- Ta6MoFe (space group I4/mmm): r2SCAN largest local moment 1.64 μB, saturation magnetization 0.00 T, magnitude of the spin polarisation of the Fermi-level density of states 0.00 %, FM stabilisation energy against the most favourable competing order -18 meV per magnetic atom
- Fe4Ni5 (space group I4/mmm): r²SCAN+DMFT at 600 K with a fixed double counting, paramagnetic, with an assumed rate for phonons ρ(T = 600 K) calculated within DMFT 86 uOhm cm, thermopower at 600 K from DMFT 3 μV K⁻¹
- ordered RhSn0.5Si0.5 (space group Pmmn): r²SCAN, for the best-conducting or the mean polarisation (remark: above a zero of ε1 at 0.94 eV that is too damped to count) lowest plasmon energy for the most conductive or the average polarisation 18.84 eV
- HfTeO5 (space group C2/c), wavelength: 193, thickness: 2000, diameter: 80, bias: 5, gap: G0W0, bands: semilocal: a photodiode's simulation (drift-diffusion, with G0W0's gap and AMSET on r²SCAN's bands) PD bandwidth 3.95 GHz, quantum efficiency under 193 nm illumination 100 %, bandwidth-efficiency product 3.95 GHz, saturation photocurrent per unit area 468.1 A/cm²
- Sr3GeO (space group Pnma): HSEsol net magnetization 0.00 μ_B/atom
- CaV2O5 (space group Pmmn): r²SCAN+U E_form -2.81 eV/atom
- Ti3Nb3Sn2 (space group R32): r2SCAN net magnetization 0.21 μ_B/atom
- Ni7(PO4)6 (space group P-1): r²SCAN+U (remark: the magnetic order is undecided) net magnetization 0.27 μ_B/atom
- ordered Sr0.2Ca0.8O (space group C2/m): r²SCANh cell volume per atom 14.4 Å^3/atom
- RbHS3 (space group P21): r²SCAN+rVV10 E_form -0.54 eV/atom
- Hf3WN6 (space group Cmc21): an optimally tuned hybrid with spin-orbit coupling calculated energy gap 2.56 eV
- BeP2 (space group C2/c): HSE06 cell volume per atom 15.7 Å^3/atom
- α-Sr2VO4 (space group I4/mmm): r2SCAN (remark: the magnetic order is undecided) largest local moment 0.79 μB, saturation magnetization 0.13 T, magnitude of the spin polarisation of the Fermi-level density of states 100 %, FM stabilisation energy against the most favourable competing order 0.0 meV per magnetic atom
- ErNi5B2 (space group Immm): r2SCAN E_form -0.46 eV/atom
- AgCdCr4Se8 (space group F-43m): Meep, on r²SCAN extinction ratio of the wire grid at 365 nm 22.3 dB, 365 nm transmittance as a wire-grid polarizer 68 %
- GdRu2Al10 (space group Cmcm): r2SCAN net magnetization 0.00 μ_B/atom
- Zr3InN (space group Cmcm): r2SCAN crystallographic density D_x 7.21 g/cc, decomposition energy (negative if stable) -52 meV atom⁻¹, E_coh 5.90 eV/atom, Fermi-level density of states 0.48 per eV per atom
- SbAsSe3 (space group P2_1/c): HSE06 calculated E_g^dir 1.82 eV, bandgap calculated with spin–orbit coupling (SOC) 1.73 eV
- ordered Mg0.8Zn0.2O (space group I4/m): G₀W₀@r²SCAN (with r²SCAN's spin-orbit coupling added) calculated min. direct gap (G0W0, incl. SOC) 6.99 eV, lowest direct bandgap relative to the fundamental bandgap (one-shot GW with spin-orbit interaction) 0.67 eV
- RhAu7 (space group Fm-3m): r2SCAN cell volume per atom 17.0 Å^3/atom
- Li2C2 (space group Immm): r²SCAN+rVV10 net magnetization 0.00 μ_B/atom
- BaDy2S4 (space group I41/amd): HSE06 (remark: 4f levels left out) calculated E_g^dir 3.05 eV, bandgap calculated with spin–orbit coupling (SOC) 2.99 eV
- ErPO4 (space group I41/amd), wavelength: 150, thickness: 2000, diameter: 50, bias: 5, gap: HSE06, bands: semilocal, shift: -2: AMSET (on r²SCAN's bands) (remark: with an input set by hand) electron drift mobility in the photodiode 9.9 cm²/(V s), μ_p in the photodiode 3.3 cm²/(V s)
- MgBe2N2 (space group P-3m1): r²SCANh calculated E_g^dir 6.67 eV, crystallographic density D_x 3.11 g/cc, decomposition energy (negative if stable) -97 meV atom⁻¹